First-principles data

ωB97M-V without VV10//ωB97X-D3(BJ) predicts that gaseous SiF(NH2) (name: amidofluorosilicon) has a dipole moment of 2.31 D.
PBE0-D3(BJ) gives gaseous [Be(NEt2)2]2 a dipole moment of 0.64 D, a HOMO energy of -5.56 eV, a computed HOMO-LUMO gap of 5.32 eV, a zero-point energy of 1484.4 kJ/mol, a standard entropy at 298 K of 760 J/(mol K) and a harmonic wavenumber of the strongest infrared band of 3120 cm-1.
scalar-relativistic r²SCAN gives an isolated pair of neutral Ne and Ca atoms (lowest electronic state found, positive if the Ca end is positive) a dipole moment (0.9 Å apart) of 0.43 D, a dipole moment (1 Å apart) of -0.34 D, a dipole moment (1.1 Å apart) of -0.79 D, a dipole moment (1.2 Å apart) of -1.01 D, a dipole moment (1.3 Å apart) of -1.16 D and a dipole moment (1.4 Å apart) of -1.27 D.
ωB97M-V without VV10//ωB97X-D3(BJ) predicts that gaseous FeI3 (name: iron triiodide) has a dipole moment of 0.01 D.
rev-vdW-DF2 predicts that gaseous Zn(C8H16NS2)2 (C8H16NS2 has SMILES CCCN(C(=S)[S-])C(C)CC) (from the crystal with space group P21/c, 4 formula units per primitive cell, an ordered model of a disordered crystal) has a dipole moment of 0.19 D, a lowest harmonic wavenumber of 13 cm-1 and a mean Zn-S bond length of 2.352 Å.
PBE0-D3(BJ) gives gaseous Ti(NHEt)(NMe2)3 a dipole moment of 0.42 D, a HOMO energy of -5.82 eV, a computed HOMO-LUMO gap of 5.41 eV, a zero-point energy of 856.8 kJ/mol, a standard entropy at 298 K of 616 J/(mol K) and a harmonic wavenumber of the strongest infrared band of 2966 cm-1.
ωB97M-V without VV10//ωB97X-D3(BJ) gives gaseous SnHMe2 (name: hydridodimethyltin) a dipole moment of 0.69 D.
rev-vdW-DF2 predicts that gaseous Mg(C5H5)2 (from the crystal with space group P21/c, 2 formula units per primitive cell, hypothetical packing copied from the Fe analogue) has a dipole moment of 0.00 D and a mean Mg-C bond length of 2.330 Å.
scalar-relativistic r²SCAN predicts that the argon–bismuth neutral-atom pair in isolation (lowest electronic state found, positive when Bi carries the partial positive charge) has a dipole moment (2.2 Å apart) of -2.73 D, a dipole moment (2.4 Å apart) of -2.19 D, a dipole moment (2.6 Å apart) of -1.86 D, a dipole moment (2.8 Å apart) of -1.35 D, a dipole moment (3 Å apart) of -0.96 D and a dipole moment (3.25 Å apart) of -0.61 D.
scalar-relativistic r²SCAN gives the sodium–potassium neutral-atom pair in isolation (lowest electronic state found, positive when K carries the partial positive charge) a dipole moment (2.6 Å apart) of 2.62 D and a dipole moment (2.8 Å apart) of 2.72 D.
ωB97M-V without VV10//ωB97X-D3(BJ) gives gaseous SnF(NH2)3 (name: triamidofluorotin) a dipole moment of 0.63 D.
scalar-relativistic r²SCAN gives the molybdenum–xenon neutral-atom pair in isolation (lowest electronic state found, positive when Xe carries the partial positive charge) a dipole moment (0.35 Å apart) of -4.07 D, a dipole moment (0.4 Å apart) of -4.13 D, a dipole moment (0.45 Å apart) of -3.70 D, a dipole moment (0.5 Å apart) of -3.57 D, a dipole moment (0.6 Å apart) of 1.00 D and a dipole moment (0.7 Å apart) of -0.34 D.
ωB97X-D3(BJ) predicts that gaseous C6H5NHSiH2OSiH2OSiH2OH has a dipole moment of 2.13 D.
scalar-relativistic r²SCAN predicts that the krypton–mercury neutral-atom pair in isolation (lowest electronic state found, positive when Hg carries the partial positive charge) has a dipole moment (0.8 Å apart) of -3.92 D, a dipole moment (0.9 Å apart) of -3.07 D, a dipole moment (1 Å apart) of -3.04 D, a dipole moment (1.1 Å apart) of -3.21 D, a dipole moment (1.2 Å apart) of -3.45 D and a dipole moment (1.3 Å apart) of -3.70 D.
PBE0-D3(BJ) predicts that gaseous VMeCl3 has a dipole moment of 1.66 D, a HOMO energy of -7.68 eV, a computed HOMO-LUMO gap of 3.61 eV, a zero-point energy of 102.6 kJ/mol, a standard entropy at 298 K of 384 J/(mol K) and a harmonic wavenumber of the strongest infrared band of 455 cm-1.
scalar-relativistic r²SCAN gives the cobalt–bismuth neutral-atom pair in isolation (lowest electronic state found, positive when Bi carries the partial positive charge) a dipole moment (0.35 Å apart) of -2.55 D, a dipole moment (0.4 Å apart) of -1.61 D, a dipole moment (0.45 Å apart) of -2.24 D, a dipole moment (0.5 Å apart) of -2.57 D, a dipole moment (0.6 Å apart) of -1.06 D and a dipole moment (0.7 Å apart) of 0.42 D.
ωB97M-V without VV10//ωB97X-D3(BJ) gives gaseous MoMeCl4 (name: tetrachloro(methyl)molybdenum) a dipole moment of 1.95 D.
ωB97M-V without VV10//ωB97X-D3(BJ) predicts that gaseous AsH2Me (name: methylarsine) has a dipole moment of 0.83 D.
ωB97M-V without VV10//ωB97X-D3(BJ) gives gaseous Au(C2H4) (name: (ethylene)gold) a dipole moment of 3.08 D.
PBE0-D3(BJ) gives gaseous Pt(allyl)2 a dipole moment of 0.32 D, a HOMO energy of -6.08 eV, a computed HOMO-LUMO gap of 5.79 eV, a zero-point energy of 373.3 kJ/mol, a standard entropy at 298 K of 364 J/(mol K) and a harmonic wavenumber of the strongest infrared band of 543 cm-1.
ωB97X-D3(BJ) gives gaseous Hf(Si(OSiH3)3)(CH3)2Cp a dipole moment of 2.99 D.
PBE0-D3(BJ) gives gaseous Co(mmp)2 (mmp: 1-methoxy-2-methyl-2-propoxo) (remark: a ground state's spin is unsure) a dipole moment of 0.00 D, a HOMO energy of -5.91 eV, a computed HOMO-LUMO gap of 5.12 eV, a zero-point energy of 835.1 kJ/mol, a standard entropy at 298 K of 593 J/(mol K) and a harmonic wavenumber of the strongest infrared band of 1000 cm-1.
ωB97M-V without VV10//ωB97X-D3(BJ) predicts that gaseous Se(SiH3) (name: (silyl)selenium) has a dipole moment of 0.83 D.
scalar-relativistic r²SCAN predicts that the arsenic–rubidium neutral-atom pair in isolation (lowest electronic state found, positive when Rb carries the partial positive charge) has a dipole moment (0.3 Å apart) of 1.80 D, a dipole moment (0.35 Å apart) of 1.20 D, a dipole moment (0.4 Å apart) of -3.31 D, a dipole moment (0.45 Å apart) of 1.71 D, a dipole moment (0.5 Å apart) of 1.47 D and a dipole moment (0.6 Å apart) of 2.21 D.
rev-vdW-DF2 gives gaseous Ru(C9H12)(C10H8) (C9H12 has SMILES C1=CC2CC=CC(C1)C2, C10H8 has SMILES c1ccc2ccccc2c1) (from the crystal with space group P-1, 2 formula units per primitive cell) a dipole moment of 1.20 D, a lowest harmonic wavenumber of 47 cm-1 and a mean Ru-C bond length of 2.223 Å.
ωB97M-V without VV10//ωB97X-D3(BJ) gives gaseous Ti(SMe)4 (name: tetrakis(methanethiolato)titanium) a dipole moment of 0.82 D.
PBE0-D3(BJ) gives gaseous Ru(dmap)3 (dmap: 1-dimethylamino-2-propoxo) a dipole moment of 3.10 D, a HOMO energy of -4.47 eV, a computed HOMO-LUMO gap of 3.74 eV, a zero-point energy of 1371.7 kJ/mol, a standard entropy at 298 K of 698 J/(mol K) and a harmonic wavenumber of the strongest infrared band of 3016 cm-1.
scalar-relativistic r²SCAN predicts that the argon–tellurium neutral-atom pair in isolation (lowest electronic state found, positive when Te carries the partial positive charge) has a dipole moment (2 Å apart) of -3.34 D, a dipole moment (2.2 Å apart) of -2.90 D, a dipole moment (2.4 Å apart) of -2.45 D, a dipole moment (2.6 Å apart) of -1.55 D, a dipole moment (2.8 Å apart) of -1.11 D and a dipole moment (3 Å apart) of -0.77 D.
ωB97X-D3(BJ) gives gaseous Al(OSiH3)(CH3)2 a dipole moment of 1.36 D.
ωB97X-D3(BJ) gives gaseous BCl2OC(CH3)(CHC(CH3)(O)) a dipole moment of 7.62 D.
ωB97X-D3(BJ) predicts that gaseous CoH(OH)(CO)3 has a dipole moment of 2.28 D.
scalar-relativistic r²SCAN predicts that an isolated pair of neutral Ti and Fe atoms (lowest electronic state found, positive if the Fe end is positive) has a dipole moment (0.5 Å apart) of -1.30 D, a dipole moment (0.6 Å apart) of 1.73 D, a dipole moment (0.7 Å apart) of -0.87 D, a dipole moment (0.8 Å apart) of -1.95 D, a dipole moment (0.9 Å apart) of -2.36 D and a dipole moment (1 Å apart) of -2.43 D.